First-principles data

| Compound | Symmetry | Case | Functional | Remark | low-frequency dielectric constant | experiment |
|---|---|---|---|---|---|---|
| zinc-blende BeSe | F-43m | +0.5% biaxial strain in the (001) plane | PBEsol | - | 7.8 | - |
| Cs₃In₂LaS₆ | Cm | - | r²SCAN | - | 14.1 | - |
| theta-Al₂O₃ | C2/m | +2% (001) biaxial strain | PBEsol | - | 9.2 | unstrained Al2O3 (R-3c): static permittivity = 9 (substrate ceramic, at 1 MHz) |
| CdMg₂Se₆Zn₃ | P1 | - | PBEsol | - | 9.1 | - |
| Br₂FrTl | R3̄m | - | r²SCAN | - | 10.7 | - |
| RbLi2InBr5Cl | P1 | at 2 GPa | PBEsol | - | 6.6 | - |
| Ag₃FrP₂Rb₂ | R3̄m | - | PBEsol | doubtful | 12.7 | - |
| Au₂CuFrSe₂ | C2/m | keeping the FrAu₂CuS₂ lattice | PBEsol | - | 8.8 | - |
| Fr₂H₃Rb | I4/mmm | - | r²SCAN | - | 10.2 | - |
| BiInS3 | R-3 | - | r²SCAN | - | 30.4 | - |
| BeGe₂N₄Zn | I4̄ | at 4.5 GPa | r²SCAN | - | 9.4 | - |
| CdO₆Ta₂ | Imm2 | keeping the ZnTa₂O₆ lattice | r²SCAN | - | 54.7 | - |
| GaIn₂N₆Sc₃ | P3m1 | +2.25% shear deformation between [11̄00] and [0001] | PBEsol | doubtful | 13.3 | - |
| CdCu₂S₄Si | I4̄2m | - | PBEsol | doubtful | 10.4 | - |
| O₁₆Sc₇Sr₄Y | Pm | at 4 GPa | PBEsol | - | 18.7 | - |
| CdOSrTe | P6₃mc | - | PBEsol | doubtful | 12.6 | - |
| AlF₆Ta | Fm3̄m | - | PBEsol | - | 31.7 | - |
| BaO₆Sc₂Sn | R3 | - | r²SCAN | - | 15.9 | - |
| F₆LiRb₂Sc | Fm3̄m | keeping the Rb₂LiGaF₆ lattice | PBEsol | - | 8.2 | - |
| CsRbHfBr6 | I-4 | - | PBEsol | doubtful | 8.9 | - |
| GeK₂MgS₂Se₂ | C2 | - | r²SCAN | - | 7.8 | - |
| GeK₂MgS₄ | I4̄2m | - | r²SCAN | - | 7.3 | - |
| Al₂MgTe₄ | I4̄ | - | PBEsol | - | 9.7 | - |
| Ba₄GeS₄Se₄Si | Pm | - | r²SCAN | - | 11.6 | - |